DFT results

| Compound | Space group | Case | Functional | Remark | Result |
|---|---|---|---|---|---|
| α-tungsten(VI) chloride | - | at 1.5 gigapascals | HSE06+D3 | doubtful | electron effective mass m* 1.05 mₑ |
| dithallium selenide | P-3m1, trigonal | - | r2SCAN+rVV10 | - | calculated E_gap 0.00 eV |
| B2AsBi | R3m | +2% uniaxial strain along [11-20], other dimensions held | DFT-PBEsol | - | total energy per atom referenced to zero strain 4.429 meV atom⁻¹; uniaxial stress (tension positive) 4.066 GPa |
| CoNi6Ga | P4/mmm, tetragonal | - | mBEEF | doubtful: it includes the strain energy of another functional's geometry | ΔHf -0.18 eV per atom |
| Pt8Al | I4/mmm, tetragonal | - | vdW-DF-C09 | - | V/N 14.9 Å3/atom |
| SrAg2GeS3Se | P1, triclinic | - | DFT-r2SCAN | - | V/N 23.4 Å3/atom |
| ScIrCo2 | P4/mmm, tetragonal | - | DFT-PBEsol | without LO-TO splitting | top zone-centre optical mode 298 1/cm |
| MgIn2SiN4 | I-42m | +2.4% biaxial strain in the (001) plane | LAK | - | mh* (harmonic average over directions) 0.880 mₑ |
| Na2PdNiH6 | P-3m1, trigonal | - | DFT-r2SCAN | - | mass density 3.406 g cm⁻³; average nearest-neighbor distance 1.797 Å; unit-cell parameter a 4.973 Å; c lattice constant 4.942 Å; average distance from the Na site to its 18 nearest neighbors 2.872 Å |
| Lu3O | P6322, hexagonal | - | SevenNet-l3i5 (machine-learned potential) | without LO-TO splitting | top zone-centre optical mode 192 1/cm |
| Hf3Ti2Se9Te | P3m1 | at 4.5 GPa | rev-vdW-DF2 | - | (V − V0)/V0 -9.968 % |
| MnSn2O2Cl2 | C2/m, monoclinic | moments aligned in the same direction | DFT-HSE06 | - | largest on-site spin moment 4.548 μB |